DFT results

ωB97M-V//ωB97X-D3(BJ) gives gas-phase fragmentation of the IF₂⁻ anion to F⁻ and neutral IF (remark: not checked against measurements) a ΔE_diss(0 K) of 2.74 eV.